{"compound": "α-Al2O3", "space_group": "R-3c", "system": "carbon incorporated on the oxygen sublattice, spin state with total moment 1 μB for defect charge +3 and 0 μB for defect charge +2", "method": "r2SCAN meta-GGA", "remark": "it has rearranged away from the named sites", "ΔQ (+3/+2) [amu^½ Å]": 1.56, "largest single-atom relaxation between charge states +3 and +2 [angstrom]": 0.21}
{"compound": "hexagonal La2O3", "space_group": "P-3m1", "system": "carbon incorporated on the oxygen sublattice, overall spin moment 1 μB when the defect charge is +1, 2 μB when it is 0, metastable arrangement when it is 0", "method": "DD-r2SCAN", "remark": "one charge is never the lowest (negative U)", "ΔQ (+1/0) [amu^½ Å]": 4.46, "largest single-atom relaxation between charge states +1 and 0 [angstrom]": 0.34}
{"compound": "cubic diamond (C)", "system": "substitutional chlorine, spin state with total moment 2 μB for defect charge -1 and 1 μB for defect charge -2", "method": "r2SCAN meta-GGA", "remark": "one charge would lose its carrier to a band", "ΔQ (-1/-2) [amu^½ Å]": 0.48, "largest single-atom relaxation between charge states -1 and -2 [angstrom]": 0.06}
{"compound": "baddeleyite-type HfO2", "system": "oxygen divacancy, on O bonded to 4 Hf at 2.20 Å on average and O bonded to 4 Hf at 2.20 Å on average, magnetization 1 μB per cell at charge -1 and 0 μB per cell at charge -2", "method": "DD-r2SCAN", "remark": "the spin is unsure; a lower electronic state was found", "ΔQ (-1/-2) [amu^½ Å]": 1.98, "largest single-atom relaxation between charge states -1 and -2 [angstrom]": 0.08}